Crystal; Space group; System; Method; Remark; Result
rutile TiO2; P42/mnm; Cr on Ti's site, net spin 0 μB at charge +2 and 1 μB at charge +1; HISS; "depends on the cell's size; the host itself traps this carrier about as well; this method missed its lab check"; "double donor level (2+/+) above Ev 0.40 eV; double donor level (2+/+) below Ec 3.76 eV"
Ga2O3 in the amorphous state; -; "O atom (of a hydroxyl; neighbours Ga at 1.86 Å (which has 4 O), Ga at 1.91 Å (5 O); H at 0.991 Å; 0.99 Å from the defect) at interstitial H (charge -1; as a hydroxyl; nearest metals Ga at 2.5 Å, Ga at 2.5 Å, Ga at 2.7 Å, Ga at 3.2 Å and Ga at 3.2 Å)"; r2SCAN; "such values missed their lab check; a learned potential made the glass; metals trap two of the electrons"; "electric quadrupole coupling constant C_Q of the O-17 nucleus 7.03 MHz; quadrupole asymmetry parameter η 0.79"
monoclinic HfO2(001) on amorphous SiO2; -; "O atom (bonded to 1 H at 0.98 Å, 1 Si at 1.68 Å and 1 Hf at 2.33 Å; bonded to the added H; 1.5 Å into the amorphous SiO2 from the interface) at an O vacancy with added 2 H (charge +4; 0.1 Å into the amorphous SiO2 from the interface) in a stack"; PBEsol ΔSCF on HSE06 geometries; "atoms' shifts narrowly missed their lab check; one small model of the interface; the passivant doesn't stay bonded at the defect; includes this model's interface dipole"; "shift in the oxygen 1s binding energy from its average in the interior of the monoclinic HfO2 in the structure without the defect 3.85 eV; initial-state part of the O 1s XPS chemical shift, measured from the mean line position within the monoclinic HfO2 with the defect absent 2.36 eV; final-state relaxation contribution to the O 1s BE shift relative to the average for atoms inside pristine monoclinic HfO2 1.49 eV"
bromine-doped 2H-WSe2 (P63/mmc) at a doping level of 6.7×10²⁰ atoms/cm³ (2.08% Se-site substitution); -; periodically doped bulk layered solid, neutral dopants, cell held at the pristine r2SCAN+rVV10 size and shape, no spin-orbit interaction; r2SCAN on r2SCAN+rVV10 geometries; not checked against measurements; "change in VBM energy due to doping, with the host atom cores as reference -0.027 eV; unfolded spectral weight of the valence band maximum 99 %; Br character of the VBM 0.2 %; doping-induced conduction band edge shift (aligned at the host cores) -0.073 eV; band-unfolding weight of the CBM state 95 %; atom-projected weight of Br at the conduction band edge EC 1.8 %"
hydroxylated monoclinic HfO2 (001) facet with 7.6 μ-OH groups per nm²; -; "N atom (in C8H24N4Ta; bonded to 2 C and Ta; one of 2 alike) of the adsorbed product of the step O-H* + Ta(NMe2)5 → O-Ta(NMe2)4* + HNMe2, adsorbate coverage of 0.95 per nm²"; r2SCAN on r2SCAN+rVV10 geometries; the product may have lower forms; "ground-state Bader charge of N -1.24 e; Bader atomic charge q(N) in the core-hole final state, hole charge counted -1.18 e; number of electrons gained by the adsorbate on core-hole formation from Bader analysis, which overestimates the charge transfer 0.25; difference between the highest and lowest initial-state N 1s shifts of like atoms 0.08 eV"
otherwise H-covered Ge0.875Sn0.125(001)-2×1, strained to the lattice of Ge (−1.9%); -; reaction Si2H6(g) → SiH3* + SiH3* (dissociative adsorption) at the two atoms of one dimer (bare Ge and bare Ge), 2.56 nm² cell; r2SCAN+rVV10; "not checked against measurements; one random arrangement of the alloy"; "binding energy before reaction (negative if bound) -0.43 eV; E_rxn (product vs. separated reactants) -2.01 eV"
zinc-blende SiC; -; complex formed by P replacing Si and C on the Si site (P(Si)–C(Si)), 3C polytype, charge +1, Cs symmetry, local vibrational mode: the 6th highest of 6, mainly a stretch of C-C, in a phonon gap; r2SCAN; its lab check passed, but had no case like this; "ν_harm 682 cm⁻¹; vibrational frequency in the harmonic approximation with the defect's C labelled as ¹³C rather than ¹²C 680 cm⁻¹; harmonic wavenumber for ¹²C → ¹³C substitution at a site 1.69 Å from the C atom of the defect 668 cm⁻¹"
otherwise clean InSb(110); -; "reaction AsH3(g) + CH3* → AsH2* + CH4(g) (exchange with a surface group; the molecule's H atom bonds to the surface group's C atom, and the rest of the molecule stays on the surface) at a surface In atom, a neighbouring Sb bears H, 1.80 nm² cell"; transition-state theory on ωB97M-V//r2SCAN+rVV10; not checked against measurements; "log10(rate/s⁻¹) per free site from the gas at 1 Torr, 300 °C -4.1; log10(rate/s⁻¹) per free site from the gas at 1 Torr, 400 °C -3.2; log10(rate/s⁻¹) per free site from the gas at 1 Torr, 500 °C -2.5; log10(k/s⁻¹) from the adsorbed state at 300 °C 1.0; log10(k/s⁻¹) from the adsorbed state at 400 °C 2.5; log10(k/s⁻¹) from the adsorbed state at 500 °C 3.7"
Si2CN4; Aea2, #41; interstitial Ru atom (Ru(i)); DD-RSH-CAM; "a lower state may be missing; the carriers may be the host's own; a charge may not be stable; a further charge may be stable; this method missed its lab check"; "max. stable charge state q 3 e; lowest charge state that is stable -4 e"
MgSiO3 in the amorphous state; -; reaction Si-O + H2 → Si-H + H-O of one molecule with one Si-O bond, mean value for 3 representative bonds; r2SCAN+rVV10; "this method missed its lab check on reaction energies; a learned potential made the glass; the search is unsure in glasses with a metal"; ΔrE relative to the infinitely separated molecule and glass, negative if exoergic 1.73 eV
MgZn7Se8; F-43m; C on Se's site, an ordered alloy, on the 16e site with 3 Zn + 1 Mg neighbours at a mean 2.47 Å; HSE06; -; "nearest-neighbor C-Se distance (charge state +2) 1.85 Å; C off-site displacement, q = +2 1.32 Å; nearest-neighbor C-Se distance (charge state +1) 1.97 Å; C off-site displacement, q = +1 1.25 Å; nearest-neighbor C-Zn distance (charge state 0) 2.03 Å; C off-site displacement, q = 0 0.16 Å"
gaseous MnCp(CO)2(NCMe)⁺; -; doublet, cation of: (acetonitrile)dicarbonyl(cyclopentadienyl)manganese; B2GP-PLYP-D3(BJ)//ωB97X-D3(BJ); -; sextet–doublet electronic energy difference, E(sextet) − E(doublet) 0.75 eV
layered hexagonal (held flat) ZnO with Ca on 25% of the cation sites; -; clamped to the wurtzite phase's (0001) plane at +3% biaxial strain, one quasi-random Zn36Ca12O48 cell; LDA; not checked against measurements; energy relative to the wz film 71.1 meV per formula unit
W(110)-(2×1) with 0.5 ML of O in threefold hollow sites; -; "C atom (in C3H9Si; bonded to 3 H and Si; one of 3 alike) of the adsorbed product of the step SiMe3(NMe2) → SiMe3* + NMe2*, adsorbate coverage of 0.88 per nm²"; r2SCAN+rVV10; the product may have lower forms; "internuclear distance of the carbon-hydrogen bond 1.09 Å; internuclear distance of the carbon-silicon bond 1.86 Å; vertical offset Δz from the highest non-H atom of the pre-adsorption surface 2.7 Å"
TiB2; P6/mmm; Nb on Ti's site, rich limits set by the pure elements or spontaneous vacancies, ignoring other compounds; PBEsol on r2SCAN geometries; "not checked against measurements; may not be converged with the cell's size"; "heat of solution of bulk niobium at the Ti-rich limit 0.76 eV; heat of solution of bulk niobium at the B-rich limit -2.63 eV"
Hf0.75Zr0.25O2 (polar orthorhombic Pca2₁) doped with Ga on 6.25% of the cation sublattice and charge-balanced by vacancies on 1.56% of O sites; -; unstressed, one Hf23Zr7Ga2O63 SQS, +P to −P along the lowest unconstrained path located, 32 f.u. switched; PBEsol; "not checked against measurements; the saddle is unconfirmed"; ferroelectric switching barrier 29.3 meV per formula unit
CH3CH(CH3)NCHCH3(a) → CH3CH(CH3)NCCH3(a) + H(a) on the Al-terminated (10-11) face of Ni2Al3; -; -; RPBE//rev-vdW-DF2; not checked against measurements; reaction energy relative to isolated adsorbed species, without coadsorbate interactions 0.26 eV
near-interfacial V_O defect with one F atom added, a-La2O3 on a-SiO2; -; within non-crystalline La2O3, 3.1 Å from interface no. 1; r2SCAN; "one site in one model; a lower structure may be missing; not checked against measurements"; "energy change on passivation, atoms exchanged with F2 molecules, Fermi level at midgap of amorphous La2O3 (negative if exothermic) -5.16 eV; reaction energy of passivation by HF with release of 1/2 H2, Fermi level at midgap of amorphous La2O3 (negative = exothermic) -2.34 eV"
TiAl; P4/mmm, #123; isolated [110] wire in vacuum, 1.14 nm in diameter,, Al9Ti9 repeat unit of 18 atoms, indices of the 4-atom cell; r2SCAN; "not checked against measurements; magnetic here, unlike the bulk, perhaps spuriously"; "excess energy with respect to bulk at 0 K 0.703 eV per atom; excess energy per unit nominal surface area at 0 K 2.01 J m-2"
clean aluminum (111) surface; -; ordered monolayer of the phosphonic acid C11H23O3P (R-PO(OH)2 → RPO3H* + ½ H2, R = undec-10-enyl), packing density 4.84 molecules/nm², 1 per supercell; optB88-vdW on rev-vdW-DF2 geometries; "this kind of calculation missed its lab check; such changes were mostly too negative; noisy by about 0.05 eV; a thicker slab binds a little more weakly"; work function difference (coated minus uncoated) -1.70 eV
GaAl7N8; Cm, #8; Ca replacing Al (Ca(Al)), chemically ordered alloy, host site 2a with 4-fold N coordination, d_avg = 1.90 Å, in the growth limit that most favors the defect, μ_Ca = -1.25 eV and μ_Al = -2.23 eV vs. the elements; r2SCAN with HSE06 band edges + a polaron self-interaction correction; "not converged with the cell's size; not checked against measurements"; formation energy E_f of the defect with charge 0 for a Fermi level at the top of the valence band 3.42 eV
transition state of the gas-phase protolysis PtH(CH3)(cod) + H2 → PtH2(cod) + CH4; -; "singlet path, step 2 of 2; cod: 1,5-cyclooctadiene"; ωB97X-D3(BJ); -; "r(H–C) for the bond made in the reaction 1.53 Å; MBO of the H–C bond that forms in the reaction 0.38"
gas-phase dissociative ionization e⁻ + RhCp(NCMe) → Rh(NCMe)⁺ (rearranged) + Cp + 2 e⁻; -; NCMe: acetonitrile; B2GP-PLYP-D3(BJ)//ωB97X-D3(BJ); not checked against measurements; 0 K thermochemical limit for the reaction 10.12 eV
HfZrO4; Pc, #7; S replacing O (S(O)), O position, neighbour shell 2 Hf + 1 Zr averaging 2.11 Å, spin moment 0 μB at q = +2, 1 μB at q = +1, metastable at q = +1; r2SCAN; "one charge is never the lowest (negative U); the carrier changes its orbital on the way; one vibration describes it poorly; from an extrapolated curve; such barriers missed their lab check, and real ones can be far lower"; classical electron capture barrier at charge +2 from the configuration coordinate diagram 0.01 eV
NiAl3; Pnma, #62; Fe3C type, c < a < b setting, sheared along [001] on (010) with all other stresses zero; r2SCAN; -; "d(Al–Al) (most elongated Al–Al bond, shear strain γ = 0%) 2.866 Å; d(Al–Al) (most elongated Al–Al bond, shear strain γ = 1.4%) 2.883 Å; d(Al–Al) (most elongated Al–Al bond, shear strain γ = 3.5%) 2.917 Å; d(Al–Al) (most elongated Al–Al bond, shear strain γ = 7%) 2.986 Å; d(Al–Al) (most elongated Al–Al bond, shear strain γ = 10.5%) 3.079 Å; d(Al–Al) (most elongated Al–Al bond, shear strain γ = 14%) 3.198 Å"
amorphous phase of In-Ga-Zn-O with 1:3:6 cation stoichiometry; -; 7 In atoms, defect-free quenched configuration #5; LAK on r2SCAN geometries; "such values missed their lab check, which had only other elements; a learned potential made the glass"; "average absolute nuclear quadrupole coupling constant C_Q of ¹¹⁵In across all sites 204 MHz; mean indium-115 quadrupolar coupling magnitude C_Q for the 3 atoms with 5 oxygen nearest neighbours 205 MHz; mean indium-115 quadrupolar coupling magnitude C_Q for the 4 atoms with 6 oxygen nearest neighbours 203 MHz"
amorphous HfOF2; -; reaction Hf* + F* + HNMe2(g) → Hf(NMe2)* + HF(g) at a top Hf atom (originally bonded to 6 F), 1.39 nm² cell; HSE06-D3(BJ)//r2SCAN+rVV10; "not checked against measurements; one site of one small amorphous model"; ΔE_uptake of the ligand 0.74 eV
I/CoSi2(111) (Si-Co-Si trilayer termination) at 8.2 I nm⁻², from the clean surface; -; reaction HI(g) → I(surface) + 1/2 H2(g), periodic surface cell, 1.10 nm² in area; RPBE//r2SCAN+rVV10; not checked against measurements; average reaction energy from zero to this coverage -0.52 eV
WC; P-6m2, #187; WC-type, [2-1-10] tension under a constant hydrostatic tensile stress of 2 GPa, other stress components relaxed, stress and strain relative to the hydrostatic state; r2SCAN; -; "strain enthalpy at 15% tensile strain 326.5 meV atom⁻¹; strain enthalpy at 17.5% tensile strain 419.2 meV atom⁻¹; strain enthalpy at 20% tensile strain 516.3 meV atom⁻¹; strain enthalpy at 22.5% tensile strain 615.9 meV atom⁻¹; strain enthalpy at 25% tensile strain 715.6 meV atom⁻¹; strain enthalpy at 27.5% tensile strain 813.7 meV atom⁻¹"
amorphous phase of In-Ga-Zn-O with 1:1:4 cation stoichiometry; -; O atom (neighbours Ga at 1.88 Å (which has 4 O), Zn at 2.00 Å (4 O), In at 2.21 Å (6 O), Zn at 2.35 Å (4 O)), defect-free quenched configuration #6; LAK ΔSCF on r2SCAN geometries; "not checked against measurements; a learned potential made the glass"; ΔEB(O 1s) with respect to the pristine-film O average 0.37 eV
MoHF5 + AlH3 → MoH2F4 + AlH2F (gas-phase ligand exchange); -; -; collision theory for hard spheres 5 Å across; "not checked against measurements; no saddle was found, and the real rate may be far lower; the pair may lose H2 instead"; "log10 of the upper-bound bimolecular rate constant in cm³/(molecule·s) at 100 °C (high-pressure limit) -9.4; log10 of the upper-bound bimolecular rate constant in cm³/(molecule·s) at 200 °C (high-pressure limit) -9.3; log10 of the upper-bound bimolecular rate constant in cm³/(molecule·s) at 300 °C (high-pressure limit) -9.3; log10 of the upper-bound bimolecular rate constant in cm³/(molecule·s) at 400 °C (high-pressure limit) -9.2"
splitting of surface-bound NiCl2 into adsorbed NiCl and one chlorine adatom on the silicon-terminated (111) face of NiSi2 precovered with 7.8 hydrogen atoms per square nanometer; -; slab area 1.15 × 10⁻¹⁴ cm² per cell; harmonic transition-state theory on r2SCAN+rVV10//rev-vdW-DF2; "the same calculation in rev-vdW-DF2 missed its lab check on clean surfaces' barriers; the layer rearranges into a higher form than its reference, and a lower one may exist"; log10 of the probability of reaction per impinging gas molecule at 300 °C, provided the layer does not block it 0.0